Q: What does r²SCAN+U fit to orders, mean field give for NaMnCl4 (R-3, rhombohedral) (transition: Curie)?
A: The T_C^MFA (total-energy mapping) is 121 K.

Q: What does HSE give for Na12O5Cl2 (I4/mmm, tetragonal)?
A: The calculated direct band gap is 3.59 eV.

Task: estimate the r²SCAN+rVV10 result for LiBeN (Pnma, orthorhombic).
Answer: E_f -0.98 eV/atom

Q: What does r²SCAN give for Ti2VSnB4 (P-6m2, hexagonal)?
A: The E_f is -0.80 eV/atom.